Calculated properties

When a Hf atom (bonded to 4 N, and to 2 O of the surface) of intact adsorbed Hf(NMe2)4 on hydroxylated monoclinic HfO2(001) surface (7.6 bridging OH/nm²) (coverage 0.95 per nm²) is calculated with PBEsol ΔSCF on r2SCAN+rVV10 geometries (remark: its lab check passed, but had no case like this; its calibration, in a metal, may not carry over; at best metastable, as a reacted form is lower; less sure for a transition metal in a compound), the core-level Hf 4f7/2 binding energy (from the vacuum level of the adsorbate-free surface, calibrated to one measured line) is 20.50 eV.